Within r2SCAN+D3(BJ)-ATM, Na2SrBr4 [C2/m, monoclinic] is found to have a formation energy of -2.19 eV per atom.
niobium diantimonide (NbSb2) [Immm, orthorhombic] was studied in DFT-r2SCAN, where its formation energy equals 0.36 eV per atom.